Formula	Symmetry	Case	Method	Adsorption energy of CO by a learned potential, on a structure that it relaxed and DFT didn't [eV]
TiCuAl2	P4/mmm	(111) surface	learned potential, on a structure that it relaxed and DFT didn't	-1.35